Calculated properties

alpha-TeO2 / r2SCAN / self-trapping energy E_ST of a hole: 0.36 eV / ε_STH − ε_VBM: 0.94 eV
spinel Na2WO4 / r2SCAN / self-trapping energy E_ST of a hole: 0.58 eV / ε_STH − ε_VBM: 1.46 eV
hexagonal NaBe4TaO7 in P6_3mc, hexagonal / r2SCAN / self-trapping energy E_ST of a hole: 0.72 eV / ε_STH − ε_VBM: 2.09 eV
orthorhombic NaMgMoO4(OH) in Pnma, orthorhombic / r2SCAN / self-trapping energy E_ST of a hole: 1.08 eV / ε_STH − ε_VBM: 2.38 eV / depth of the small hole polaron state localised on oxygen: 2.38 eV
LN-type ZnTiO3 / r2SCAN / self-trapping energy E_ST of a hole: 0.26 eV / ε_STH − ε_VBM: 0.83 eV
monoclinic GaAlO3 in C2/m, monoclinic / r2SCAN / self-trapping energy E_ST of a hole: 0.63 eV / ε_STH − ε_VBM: 1.89 eV
monoclinic SiO2 in C2/m, monoclinic / r2SCAN+rVV10 / self-trapping energy E_ST of a hole: 0.44 eV / ε_STH − ε_VBM: 1.78 eV
orthorhombic MgBe3S4 in Pmn2_1, orthorhombic / r2SCAN (remark: no self-trapped carrier was found) / self-trapping energy E_ST of a hole: 0.00 eV
monoclinic Na3ScBr6 in P2_1/c, monoclinic / r2SCAN+rVV10 / self-trapping energy E_ST of a hole: 0.72 eV / ε_STH − ε_VBM: 2.02 eV
α-Ga2O3 / r2SCAN / self-trapping energy E_ST of a hole: 0.56 eV / ε_STH − ε_VBM: 1.81 eV
hexagonal SrO in P6_3/mmc, hexagonal / r2SCAN / self-trapping energy E_ST of a hole: 0.26 eV / ε_STH − ε_VBM: 1.13 eV
trigonal AlVO4 in P3_121, trigonal / r2SCAN / self-trapping energy E_ST of a hole: 0.48 eV / ε_STH − ε_VBM: 1.38 eV
orthorhombic NaLiCuPO4 in C222_1, orthorhombic / r2SCAN / self-trapping energy E_ST of a hole: 1.47 eV / ε_STH − ε_VBM: 2.80 eV
tetragonal GaTaO4 in I4_1md, tetragonal / r2SCAN / self-trapping energy E_ST of a hole: 0.49 eV / ε_STH − ε_VBM: 1.86 eV
monoclinic ordered In0.5Al0.5Cl2 in P2_1/c, monoclinic / r2SCAN / self-trapping energy E_ST of a hole: 1.31 eV / ε_STH − ε_VBM: 2.93 eV
Na23LiGe2Si9O32(O2)2 in P1 / r2SCAN / self-trapping energy E_ST of a hole: 1.99 eV / ε_STH − ε_VBM: 3.93 eV
triclinic H8Si9C4O15F6 in P1, triclinic / r2SCAN (remark: no self-trapped carrier was found) / self-trapping energy E_ST of a hole: 0.00 eV
K4Li3Tl2Ga3F18 in Immm / r2SCAN / self-trapping energy E_ST of a hole: 1.04 eV / ε_STH − ε_VBM: 2.51 eV
monoclinic LiGaZrSn2Ta2O13 in P2_1, monoclinic / r2SCAN / self-trapping energy E_ST of a hole: 0.53 eV / ε_STH − ε_VBM: 1.69 eV
B3ON2F in Pnma / r2SCAN+rVV10 / self-trapping energy E_ST of a hole: 0.07 eV / ε_STH − ε_VBM: 0.48 eV
scheelite-type ScVO4 / r2SCAN / self-trapping energy E_ST of a hole: 0.25 eV / ε_STH − ε_VBM: 0.97 eV
orthorhombic CsTcO4 in Pnma, orthorhombic / r2SCAN+rVV10 / self-trapping energy E_ST of a hole: 0.65 eV / ε_STH − ε_VBM: 1.92 eV
RbGa4O(OH)3F8 in Cm / r2SCAN / self-trapping energy E_ST of a hole: 1.59 eV / ε_STH − ε_VBM: 3.29 eV
triclinic TiGeF6 in P1, triclinic / r2SCAN+rVV10 / self-trapping energy E_ST of a hole: 1.56 eV / ε_STH − ε_VBM: 3.32 eV
triclinic K3Ba(CN2)(OCN)3 in P1, triclinic / r2SCAN / self-trapping energy E_ST of a hole: 0.70 eV / ε_STH − ε_VBM: 1.53 eV
monoclinic Na4MgAl2GeO8 in Pc, monoclinic / r2SCAN / self-trapping energy E_ST of a hole: 1.05 eV / ε_STH − ε_VBM: 2.31 eV
monoclinic Cs2KB6O10Br in Cm, monoclinic / r2SCAN / self-trapping energy E_ST of a hole: 0.55 eV / ε_STH − ε_VBM: 2.01 eV
zircon-type HfSiO4 / r2SCAN / self-trapping energy E_ST of a hole: 0.36 eV / ε_STH − ε_VBM: 1.36 eV
Ba2ZnWO6 in Fm-3m / r2SCAN / self-trapping energy E_ST of a hole: 0.47 eV / ε_STH − ε_VBM: 1.59 eV
monoclinic K2Ba(O2)2 in C2/m, monoclinic / r2SCAN / self-trapping energy E_ST of a hole: 0.96 eV / ε_STH − ε_VBM: 2.21 eV
monoclinic LiZr2Sn3TaO13 in P2_1, monoclinic / r2SCAN / self-trapping energy E_ST of a hole: 0.79 eV / ε_STH − ε_VBM: 1.99 eV
Mg2ZnO3 in I4/mmm / r2SCAN / self-trapping energy E_ST of a hole: 0.15 eV / ε_STH − ε_VBM: 1.43 eV